formula; symmetry; method; result
Rb3YU2Te6; C2/m; r2SCAN+rVV10; "EFG V_zz (Y) 0.059 ×10²¹ V/m²; asymmetry parameter of the electric field gradient at Y 0.53"
Na2AgNpSe4; P2/m; r2SCAN; net spin moment 0.3 Bohr magnetons per atom
Pd3Zn2Al; Cmmm; r2SCAN; "Pd 4d partial density of states at the Fermi level per eV per Pd atom 0.25; Zn 3d partial density of states at the Fermi level per eV per Zn atom 0.008; Al 3p partial density of states at the Fermi level per eV per Al atom 0.44"
TiV2; I4/mmm; r2SCAN; "EFG V_zz (Ti) -1.32 ×10²¹ V/m²; asymmetry parameter of the electric field gradient at Ti 0.71; unsigned quadrupole coupling constant (QCC) of Ti 7.86 MHz; highest-frequency Ti NQR line 1.60 MHz; EFG V_zz (V) 0.55 ×10²¹ V/m²; asymmetry parameter of the electric field gradient at V 0.21"
MgIr2Si2; P4/nmm; HSE06; theoretical band-gap energy 0.0 eV
YPd9Ga2; P4/mmm; r2SCAN; "unscreened Drude plasma frequency ħω_p 3.51 eV; smallest principal value of unscreened ħω_p 2.99 eV; solar absorptance at zero transmittance 40 %; T_vis of a 10 nm film 18 %; width of the hyperbolic region 0.00 eV; mean imaginary dielectric constant ε₂ due to interband transitions at wavelengths of 800 to 2500 nm 38"
C18H16Cl2N4Pd; P-1; r2SCAN; r2SCAN E_g w/o SOC 2.76 eV
Sr2CaGa2Ge2; Immm; r2SCAN; "CIELAB lightness L* 72; CIELAB a* -1; CIE b* -5; chroma C* 5"
C14H15Cl2N3Zn; P-1; r2SCAN+rVV10; "E above hull 188 meV atom⁻¹; energy of cohesion 4.77 eV per atom; mass density 1.61 g/cm3"
PdAgAl2; P4/mmm; r2SCAN; "absorptive part of the interband relative permittivity at 0.5 eV 22; absorptive part of the interband relative permittivity at 0.75 eV 10; absorptive part of the interband relative permittivity at 1 eV 3.0; absorptive part of the interband relative permittivity at 1.25 eV 2.0; absorptive part of the interband relative permittivity at 1.5 eV 6.1; absorptive part of the interband relative permittivity at 2 eV 19"
Rb2La2IrO7; R-3c; r2SCAN; "unsigned quadrupole coupling constant (QCC) of La 48.9 MHz; highest-frequency La NQR line 10.5 MHz"
ScAgSi; Pnma; r2SCAN; "EFG V_zz (Si) 2.99 ×10²¹ V/m²; asymmetry parameter of the electric field gradient at Si 0.28"